Calculated properties

1. C3Si2 (space group R3m), neutral C vacancy defect (Vac_{C}) (site 3 of 6), 40-atom supercell, Si-rich conditions: PBEsol defect formation enthalpy ΔHf 1.50 eV
2. Co3NiSi8 (space group Pm-3m), neutral Ni antisite on the Co site (Ni_{Co}), 24 atoms per supercell, pure elements as reference: MACE-MPA-0 (machine-learned potential) defect formation enthalpy ΔHf 0.30 eV
3. Li2OSeZn (space group P4/mmm), neutral Se antisite on the Zn site (Se_{Zn}), 40 atoms per supercell, pure elements as reference: r²SCAN defect formation enthalpy ΔHf 3.42 eV
4. Zr2GeSiO8 (space group Cmm2), neutral Zr vacancy (site 2 of 2), 24-atom cell, from the pure elements: PBE defect formation enthalpy ΔHf 14.91 eV
5. GeHg2Li4Mg (space group R3m), neutral Li antisite on the Hg site (Li_{Hg}) (14-fold site), 32 atoms per supercell, pure elements as reference: vdW-DF (remark: doubtful: it includes the strain energy of another functional's geometry) defect formation enthalpy ΔHf 0.64 eV
6. Cd2MgO4Zn (space group P3m1), neutral native Zn interstitial (Zn_{i}), 32 atoms per supercell, pure elements as reference: LDA (remark: doubtful: it includes the strain energy of another functional's geometry) defect formation enthalpy ΔHf 0.37 eV
7. AgC2KMo2 (space group P-6m2), neutral native Ag interstitial (Ag_{i}), 24 atoms per supercell, pure elements as reference: PBEsol defect formation enthalpy ΔHf 1.27 eV
8. HfO6Sr2Zr (space group C2/m), neutral Li interstitial defect (Li_{i}), 30 atoms per supercell, pure elements as reference: PBE (remark: doubtful: it includes the strain energy of another functional's geometry) defect formation enthalpy ΔHf 2.71 eV
9. δ-MoN (space group P63mc), neutral Mo vacancy (site 2 of 2), 32-atom cell, N-rich: r²SCAN defect formation enthalpy ΔHf 0.09 eV
10. ordered Cd0.2Zn0.8O (space group Cm), neutral O vacancy defect (Vac_{O}) (site 2 of 5), 30 atoms per supercell, pure elements as reference: r²SCAN (remark: doubtful: it includes the strain energy of another functional's geometry) defect formation enthalpy ΔHf 3.96 eV
11. ordered In0.5Ga0.5As (space group P1), neutral In antisite on the Ga site (In_{Ga}) (site 1 of 3), 24 atoms per supercell, pure elements as reference: PBEsol defect formation enthalpy ΔHf 0.30 eV
12. CdFPPb (space group P4/nmm), neutral Cd antisite on the Pb site (Cd_{Pb}), 32 atoms per supercell, pure elements as reference: rVV10 defect formation enthalpy ΔHf 0.82 eV